Simulation summary

orthorhombic dysprosium orthoferrite(0 0 1) slab, outermost layer 2 O, subsurface O / r²SCAN+U / γ_surf 1.54 J/m²
monoclinic Ca5P8(0 1 0) slab in C2/m, no. 12, outermost layer Ca, subsurface Ca and 2 P / DFT (r2SCAN) / γ_surf 0.73 J/m²
tetragonal Fe3Co4Si(0 0 1) slab in I4/mmm, no. 139, outermost layer half a layer of FeSi, subsurface 2 Co / DFT (r2SCAN) / γ_surf 2.89 J/m²
Na2Li2B2O5 in Cmcm, (001) surface, ending in half a plane of Na over Li / DFT (r2SCAN) / γ_surf 0.79 J/m²
rhombohedral MgCdSeS(11-20) slab in R3m, no. 160, outermost layer MgCdSeS, subsurface MgCdSeS / r²SCAN+rVV10 / γ_surf 0.56 J/m²
orthorhombic BaNd2NiO5(0 1 1) slab in Immm, no. 71, outermost layer half a layer of Ba, subsurface O / r²SCAN+U / γ_surf 1.05 J/m²
Ca2MoO4 in Pbca, (001) surface, ending in O over Ca / r²SCAN+U / γ_surf 0.93 J/m²
Yb2MgS4 thiospinel(1 1 1) slab, outermost layer half a layer of Yb, subsurface Mg / DFT (r2SCAN) / γ_surf 0.76 J/m²
BiIn3Te2 in I4/mmm, (001) surface, ending in Te over In / r²SCAN+rVV10 / γ_surf 0.45 J/m²
orthorhombic Fe5Ga(1 1 0) slab in Cmmm, no. 65, outermost layer half a layer of Ga, subsurface Fe / DFT (r2SCAN) / γ_surf 2.29 J/m²
Rb2Pb(SeO4)2 in R-3m, (10-11) surface, ending in half a plane of Pb over Rb / DFT (r2SCAN) / γ_surf 0.26 J/m²
monoclinic BaSb3(0 0 1) slab in C2/m, no. 12, outermost layer Ba, subsurface Sb / r²SCAN+rVV10 / γ_surf 0.45 J/m²